TiN(100) (clean surface), reaction [C6H6N]* + WCl5 → Cl* + [C6H6N]WCl4 at a full inhibitor layer of aniline (bound by aniline → C6H6N* + ½ H2; 4.5 per nm²), at a gas pressure of 10 Pa, in a 1.78 nm² simulation cell by transition-state theory on optB88-vdW//r2SCAN+rVV10 (remark: not checked against measurements; from a constrained structure, not a true saddle; its electronic state is in doubt; the adsorbed precursor is ionized, so this holds only at about one per cell; the top may be a constrained point on the way into the layer; with estimated vibrations) → activation energy for reaction out of the adsorbed state from the Arrhenius equation at 400 °C 1.98 eV, lg(k/s⁻¹) for the reaction starting from the adsorbed state, 400 °C -3.8
amorphous WO3 with 4.1 OH per nm² (a model of tungsten's native oxide), carrying the product of MoO2(acac)2 → MoO2(acac)* + acac*, reaction MoO2(acac)* + H2 → MoHO2* + Hacac, slab cell with a surface area of 1.46 nm² by HSE06-D3(BJ)//r2SCAN+rVV10 (remark: not checked against measurements; one patch of a glass that a learned potential made; the precursor's own reaction is doubtful) → barrier height measured from the adsorbed state 1.08 eV, transition-state energy referenced to the reactants at infinite separation 0.99 eV, reaction energy from the separated reactants to the adsorbed products 0.76 eV